{"compound": "In3Tl3AlAs7", "space_group": "R3m", "method": "BEEF-vdW", "computed band gap [eV]": 0.0}
{"compound": "Ti₂Ge₅C₇", "space_group": "R3m, no. 160", "system": "-1.2% (0001) biaxial strain", "method": "optPBE-vdW", "computed band gap [eV]": 0.7}
{"compound": "NaBaNb₂O₆", "space_group": "P4/mmm, no. 123", "method": "DFT (r2SCAN)", "computed band gap [eV]": 0.0}
{"compound": "VPd", "space_group": "Pmma", "system": "+0.75% uniaxial strain along [100]", "method": "DFT-LDA", "computed band gap [eV]": 0.0}